DFT results

crystal & case & theory & remark & result \\
\hline
the gas-phase reaction Mo(N(CH3)2)4 → Mo(CH3NCH2)(N(CH3)2)2 + HN(CH3)2 & - & ωB97M-V//PBE0-D3(BJ) & this method missed its lab check on main-group barriers; the products need a change of spin & activation enthalpy at 298 K (one step) 174.5 kJ/mol \\
gas-phase reaction SiCl₄ + CH₃OH → SiCl₃OCH₃ + HCl & - & CCSD(T)//ωB97X-D3(BJ) & the same calculation in ωB97M-V missed its lab check on activation energies & activation enthalpy at 298 K (from separated reactants, singlet path) 71.2 kJ/mol \\
gas-phase reaction SiMe2(OMe)2 + NH3 → SiMe2(NH2)(OMe) + MeOH & - & CCSD(T)//PBE0-D3(BJ) & not checked against measurements; the barrier from the reactants' complex may be much higher & activation enthalpy at 298 K (one step, from separated reactants) 135.3 kJ/mol \\
the gas-phase protolysis Pt(MeCp)(CH3)3 + HCl → Pt(CH3)3Cl + MeCpH & MeCpH: 1-methylcyclopentadiene & PW6B95-D3(BJ)//ωB97X-D3(BJ) & the same calculation in ωB97M-V missed its lab check on activation energies; a lower saddle may exist & activation enthalpy at 298 K (from separated reactants, singlet path) 64.7 kJ/mol \\
gas-phase ligand exchange between RuF₅ and SiH₂Cl₂ to form RuClF₄ and SiH₂ClF & - & ωB97M-V//ωB97X-D3(BJ) & not checked against measurements & activation enthalpy at 298 K (from separated reactants, quartet path) -57.5 kJ/mol \\
gas-phase ligand exchange between SiHCl₃ and AlCl₃ to form SiCl₄ and AlHCl₂ & - & ωB97M-V//ωB97X-D3(BJ) & not checked against measurements & activation enthalpy at 298 K (from separated reactants, singlet path) 84.2 kJ/mol \\
gas-phase reaction Ti(OtBu)4 → Ti(OH)(OtBu)3 + Me2C=CH2 & - & ωB97M-V//PBE0-D3(BJ) & not checked against measurements & activation enthalpy at 298 K (one step) 221.8 kJ/mol; Gibbs energy of activation at 298 K and 1 bar (one step) 220 kJ/mol; Gibbs energy of activation at 500 K and 1 bar (one step) 218 kJ/mol; Gibbs energy of activation at 700 K and 1 bar (one step) 216 kJ/mol \\
gas-phase reaction VOCl3 + NH3 → VOCl2(NH2) + HCl & - & ωB97M-V//PBE0-D3(BJ) & not checked against measurements; the barrier from the reactants' complex may be much higher & activation enthalpy at 298 K (one step, from separated reactants) 77.5 kJ/mol; Gibbs energy of activation at 298 K and 1 bar (one step, from separated reactants) 118 kJ/mol; Gibbs energy of activation at 500 K and 1 bar (one step, from separated reactants) 147 kJ/mol; Gibbs energy of activation at 700 K and 1 bar (one step, from separated reactants) 175 kJ/mol \\
gas-phase reaction TiMe4 + H2O → TiMe3(OH) + CH4 & - & ωB97M-V//PBE0-D3(BJ) in PySCF & not checked against measurements; the barrier from the reactants' complex may be much higher & activation enthalpy at 298 K (one step, from separated reactants) 12.2 kJ/mol \\
the gas-phase reaction WO2Br2 + SiH4 → WO2HBr + SiH3Br & - & ωB97M-V//PBE0-D3(BJ) & not checked against measurements & activation enthalpy at 298 K (one step, from separated reactants) 107.2 kJ/mol; Gibbs energy of activation at 298 K and 1 bar (one step, from separated reactants) 148 kJ/mol; Gibbs energy of activation at 500 K and 1 bar (one step, from separated reactants) 177 kJ/mol; Gibbs energy of activation at 700 K and 1 bar (one step, from separated reactants) 207 kJ/mol \\
gas-phase reaction Ta(NEt)(OtBu)3 → Ta(NEt)(OH)(OtBu)2 + Me2C=CH2 & - & ωB97M(2)//PBE0-D3(BJ) & not checked against measurements & activation enthalpy at 298 K (one step) 239.5 kJ/mol \\
gas-phase addition MoO2(acac)2 + HCl → MoO(acac)2(OH)Cl & acac: acetylacetonate & ωB97M-V//ωB97X-D3(BJ) & not checked against measurements; part of the path wasn't followed, so the barrier may be higher & activation enthalpy at 298 K (from separated reactants, singlet path) 70.3 kJ/mol \\
the gas-phase reaction AlCl2(NHEt) → AlCl2(NH2) + C2H4 & - & CCSD(T)//PBE0-D3(BJ) & not checked against measurements & activation enthalpy at 298 K (one step) 320.5 kJ/mol \\
gas-phase silylation reaction MoO₂F₂ + Si₂H₆ → MoO₂(SiH₃)F + SiH₃F & - & ωB97M-V//ωB97X-D3(BJ) & not checked against measurements & activation enthalpy at 298 K (from separated reactants, singlet path) 124.6 kJ/mol \\
gas-phase insertion Pt(CH3)2(cod) + SiF2 → Pt(SiF2CH3)(CH3)(cod) & cod: 1,5-cyclooctadiene & r2SCAN-D4//ωB97X-D3(BJ) & the same calculation in ωB97M-V missed its lab check on activation energies & activation enthalpy at 298 K (from separated reactants, singlet path) -55.8 kJ/mol \\
gas-phase reaction TiF₄ + H₂O₂ → Ti(OOH)F₃ + HF & - & CCSD(T)//ωB97X-D3(BJ) & the same calculation in ωB97M-V missed its lab check on activation energies; its basis overbinds saddles with such heavy atoms, so the barrier is probably too low & activation enthalpy at 298 K (from separated reactants, singlet path) 13.5 kJ/mol \\
gas-phase reaction Si2H6 → SiH4 + SiH2 & - & optB88-vdW//ωB97M-V & the same calculation in ωB97M-V missed its lab check on main-group barriers; the saddle lies below the separated products & activation enthalpy at 298 K (one step) 165.2 kJ/mol \\
gas-phase ligand exchange between SiH₂Cl₂ and AlCl₃ to form SiHCl₃ and AlHCl₂ & - & CCSD(T)//ωB97X-D3(BJ) & not checked against measurements & activation enthalpy at 298 K (from separated reactants, singlet path) 71.7 kJ/mol \\
gas-phase reaction Te(OtBu)2 + H2O → Te(OH)(OtBu) + tBuOH & - & PBE0-D3(BJ)//ωB97M-V & not checked against measurements; the barrier from the reactants' complex may be much higher & activation enthalpy at 298 K (one step, from separated reactants) 52.2 kJ/mol \\
gas-phase reaction Si(NHEt)(OMe)3 → SiH(OMe)3 + HN=CHMe & - & r2SCAN-D4//PBE0-D3(BJ) & not checked against measurements & activation enthalpy at 298 K (one step) 296.7 kJ/mol \\
gas-phase reaction Sc(OiPr)3 → Sc(OH)(OiPr)2 + propene & - & r2SCAN-D4//PBE0-D3(BJ) & not checked against measurements & activation enthalpy at 298 K (one step) 253.5 kJ/mol \\
gas-phase reaction Hf(CH3O)(MeCp)2(CH3) + Si(OH)(NH2)3 → Hf(OSi(NH2)3)(MeCp)2(CH3) + CH3OH & second reactant: a molecular model of a silanol on nitride; surface modeled: silicon nitride & PBE0-D3(BJ)//ωB97X-D3(BJ) & not checked against measurements & activation enthalpy at 298 K (from separated reactants, singlet path) -11.1 kJ/mol \\
abstraction SiH₂Cl₂(g) + NH₂(g) → SiHCl₂(g) + NH₃(g) & - & PBE0-D3(BJ)//ωB97X-D3(BJ) & the same calculation in ωB97M-V missed its lab check on activation energies & activation enthalpy at 298 K (from separated reactants, doublet path) -1.6 kJ/mol \\
gas-phase reaction TeF2 + H2O → TeF(OH) + HF & - & CCSD(T)//PBE0-D3(BJ) & not checked against measurements; the barrier from the reactants' complex may be much higher & activation enthalpy at 298 K (one step, from separated reactants) 22.6 kJ/mol \\